Calculated properties

An antimony substitutional on arsenic in Al2PAs [R-3m] (doped with 25% antimony) was studied in HSE06, where its electronic DOS in a window of about ±0.4 eV centered on the Fermi energy equals 0.210 states/eV per atom.

YScSn [P4/nmm] was studied in r2SCAN+rVV10, where its calculated bandgap energy equals 0.0 eV.